Within rigid-ion Morse (force field), Li2BaO2 (P-3m1) is found to have a B0 of 67 GPa.
Within r²SCAN, V_{O}^0 (site 3 of 8) in Ti3SiO8 (Cm) (calculated in a cell of 36 atoms) is found to have a mean outward relaxation of the nearest neighbours around the defect of 0.279 Å and a largest displacement magnitude among host-lattice atoms of 0.289 Å.
Within HSE, La2NSeF (C2/m) is found to have a V/N of 22.1 Å3/atom.
Kr_{i}^0 in CsPdO6I (P312) (pure-element reservoirs, 27-atom supercell) was studied in rev-vdW-DF2 (remark: doubtful: it includes the strain energy of another functional's geometry), where its E_form equals 0.86 eV.
Ta_{Nb} (site 2 of 2) in Ca2Nb3O8 (C2/m) (1-in-6 replacement) was studied in MACE-MPA-0 (machine-learned potential), where its substitution energy equals -0.74 eV.
Within GGA-PBEsol, As_{Ge} (site 3 of 3) in ScMn6Ge6 (P6/mmm) (1-in-18 replacement) is found to have an electronic density of states near the Fermi level (within about 0.4 eV) of 0.579 states/eV per atom, a spin polarisation near the Fermi level of 9.80 %, a total magnetic moment per cell of 33.06 μB and a maximum spin magnetic moment on a single atom of 1.985 μB.
Within HSE, Si_{P} in In3P2O8 (I-43d) (1-in-8 replacement) is found to have a calculated largest spacing between adjacent energy levels near the Fermi level of 3.725 eV, a calculated gap between the highest occupied and lowest unoccupied levels of 0.000 eV, a total magnetic moment per cell of 1 μB and a maximum spin magnetic moment on a single atom of 0.074 μB.
the BaLaPd2P2(11-20) surface (P-3m1) (film thickness 10.5 Å) was studied in GGA-PBEsol, where its electronic density of states near the Fermi level (within about 0.2 eV) equals 0.539 states/eV per atom.
Within GGA-PBEsol, Ir_{Rh} (11-fold site) in NbRh5Si (P4/mmm) (1-in-20 replacement) is found to have a substitution energy of 0.08 eV.
the CoSe2(0 0 1) surface (Fd-3m) (film thickness 7.2 Å) was studied in r²SCAN, where its workfunction equals 5.23 eV.
Within HSE, SmZn2Al2 (I4/mmm) (remark: not the ground state) is found to have a magnetic moment per atom of 1.19 μ_B/atom.
Within GGA-PBEsol, a (110)-cut slab of Sc3AuAl2 (≈10 Å thick, Al → In substitution at the outermost Al sites) is found to have a workfunction of 4.25 eV.
V_{O}^0 in Hg2NiTeO6 (R-3) (calculated in a cell of 40 atoms) was studied in r²SCAN (remark: not the ground state), where its total magnetic moment per cell equals 8 μB and its maximum spin magnetic moment on a single atom equals 1.704 μB.
Cr_{Ag} in chalcopyrite AgGaTe2 (1-in-8 replacement) was studied in GGA-PBEsol, where its total magnetic moment per cell equals 4.949 μB and its maximum spin magnetic moment on a single atom equals 3.575 μB.
Within r²SCAN, Ba4SbAsH2 (Imma) is found to have a hole effective mass (harmonic mean over directions) of 0.413 m₀ and an excess enthalpy over a mechanical mixture of P4/nmm Ba2SbH and P4/nmm Ba2AsH of 9.161 meV/atom.
Te_{Se} in Pd5HgSe (P4/mmm) (1-in-4 replacement) was studied in r2SCAN+SOC (remark: doubtful: it includes the strain energy of another functional's geometry), where its substitution energy equals -0.17 eV.
Hf3Zr4TaN8 (P3m1) was studied in PET-OMat-S (machine-learned potential), where its B0 equals 248 GPa.
Within r²SCAN, the Ca2Ag(1 0 0) surface (I4/mmm) (film thickness 3.7 Å) (remark: doubtful) is found to have an electronic density of states near the Fermi level (within about 0.2 eV) of 0.610 states/eV per atom.
the SrPtGa3(1 0 0) surface (I4mm) (film thickness 13.1 Å) was studied in r²SCAN (remark: doubtful), where its electronic density of states near the Fermi level (within about 0.2 eV) equals 0.413 states/eV per atom.
In2GaAlN2P2 (P1) was studied in LDA (remark: doubtful: it includes the strain energy of another functional's geometry), where its excess enthalpy over a mechanical mixture of Cm In3AlN2P2 and Cm Ga3AlN2P2 equals -9.043 meV/atom.
Within GGA-PBEsol, Sb substituting for Sn in K2PbSn2Se4 (C2/m) (1 in 12) (remark: doubtful) is found to have a substitution energy of 1.03 eV.
NaAg2Cl3 (I4/mmm) was studied in PET-OMat-S+D3(BJ) (machine-learned potential), where its B0 equals 43 GPa.
Within MACE-MPA-0 (machine-learned potential), a neutral Cd interstitial in H8CdCuO4Cl4 (P-1) (36-atom cell, from the pure elements) is found to have an E_form of -1.32 eV.
Ge substituting for Bi in Bi2Al4O9 (Pbam) (1 in 4) was studied in GGA-PBEsol, where its total magnetic moment per cell equals 1 μB and its maximum spin magnetic moment on a single atom equals 0.166 μB.